Compound	Case	Theory	Remark	Reaction threshold energy from thermochemistry at 0 K [eV]
gas-phase ion-pair formation e⁻ + Bi(NMe2)2 → Bi(NMe2)⁻ + NMe2⁺ (rearranged) + e⁻	-	ωB97M-V//ωB97X-D3(BJ)	not checked against measurements	6.07
gas-phase CF3⁺ formation via e⁻ + Co(CF3)(CO)3 → Co(CO)3 + CF3⁺ + 2e⁻	-	B2GP-PLYP-D3(BJ)//ωB97X-D3(BJ)	not checked against measurements; the double hybrid and the other functionals disagree; a ground state's spin is unsure; spin-contaminated	12.00
the gas-phase dissociative ionization e⁻ + Pt(OH)(acac) → Pt(OH) + acac⁺ (rearranged) + 2 e⁻	acac: acetylacetonato	B2GP-PLYP-D3(BJ)//ωB97X-D3(BJ)	not checked against measurements	11.90
the gas-phase dissociative ionization e⁻ + SnMe3(iPr) → SnMe3 + iPr⁺ + 2 e⁻	-	CCSD(T)//ωB97X-D3(BJ)	not checked against measurements	10.16
gas-phase ion-pair formation e⁻ + BMe2(NiPr2) → BMe(NiPr2)⁺ + CH3⁻ + e⁻	-	PBE0-D3(BJ)//ωB97X-D3(BJ)	not checked against measurements	9.40
the gas-phase dissociative ionization e⁻ + MgH(NiPr2) → MgH + NiPr2⁺ (rearranged) + 2 e⁻	-	CCSD(T)//ωB97X-D3(BJ)	not checked against measurements	7.90
gas-phase dissociative electron attachment e⁻ + SeH(hmds) → Se(hmds)⁻ + H	hmds: bis(trimethylsilyl)amido	B2GP-PLYP-D3(BJ)//ωB97X-D3(BJ)	not checked against measurements	0.81
the gas-phase dissociative ionization e⁻ + LaCl3(NMe3) → LaCl3⁺ + NMe3 + 2 e⁻	-	B2GP-PLYP-D3(BJ)//ωB97X-D3(BJ)	not checked against measurements	11.76
gas-phase dissociative electron attachment e⁻ + AlMe2(StBu) → AlMe2⁻ + StBu	-	CCSD(T)//ωB97X-D3(BJ)	not checked against measurements	3.04
gas-phase dissociative electron attachment e⁻ + MgCl(NEtMe) → MgCl + NEtMe⁻	-	r²SCAN-D4//ωB97X-D3(BJ)	not checked against measurements	2.16
gas-phase dissociative ionization e⁻ + Ni(OH)(dmamp) → Ni(dmamp)⁺ + OH + 2 e⁻	dmamp: 1-dimethylamino-2-methyl-2-propoxo	B2GP-PLYP-D3(BJ)//ωB97X-D3(BJ)	not checked against measurements	10.56
the gas-phase dissociative electron attachment e⁻ + LaCl2(NiPr2) → LaCl2 + NiPr2⁻	-	r²SCAN-D4//ωB97X-D3(BJ)	not checked against measurements	2.87